Q: What does DFT-LDA give for Cs2Cd2PSb (space group #99)?
A: The N(E) within ~0.4 eV of E_F is 0.112 states/eV per atom.

Task: estimate the sX-LDA result for a two-dimensional structure of Te2As2S.
Answer: ionization energy 5.31 eV